Calculated properties

Task: estimate the RPBE ΔSCF on r²SCAN+rVV10 geometries result for a surface Co atom (bonded to 9 Co, and to O of the adsorbate; 0.1 Å above the adsorbate-free surface's top heavy atom; one of 2 alike) beside intact adsorbed acetic acid on bare Co(0001) (coverage 1.19 per nm²) (remark: about the mean of a spin-split line).
Answer: Co 2p3/2 binding energy shift relative to the substrate peak -0.24 eV

Task: estimate the rev-vdW-DF2//r²SCAN+rVV10 result for the reaction Mo(cht)(CO)3 → Mo(cht)(CO)2* + CO (Mo(cht)(CO)3 = tricarbonyl(cycloheptatriene)molybdenum) at a full inhibitor layer of bis(dimethylamino)dimethylsilane (bound by SiMe2(NMe2)2 + H* → SiC4H12N* + C2H7N; 2.1 per nm²), less one molecule per cell, on amorphous SiO₂ film surface with an areal OH density of 4.1/nm² (1.45 nm² supercell) (remark: not checked against measurements; one patch of a glass that a learned potential made; the reference layer relaxed to a lower form; the slab has a lower form).
Answer: reaction energy to the adsorbed products, relative to the separated reactants 1.04 eV

Task: estimate the hybrid DFT (HSE06) result for H at an interstitial site in amorphous In-Ga oxide (In:Ga = 2:1 at. ratio) (average of 3 sites, each surrounded by 1 In + 1 Ga) (remark: a learned potential made the glass; probably too shallow; leaves out levels buried in the valence band).
Answer: ε_occ(H) − E_CBM, q = -1 -1.79 eV

Task: estimate the ωB97M-V//r²SCAN+rVV10 result for the reaction Cu* + I* → Cu vacancy + CuI(g) at a top Cu atom (originally bonded to 3 I) on CuI(110) (1.52 nm² surface cell) (remark: not checked against measurements; includes a rearrangement of the surface; the vacancy's form may be peculiar to r2SCAN+rVV10).
Answer: E_des(etch product) 3.94 eV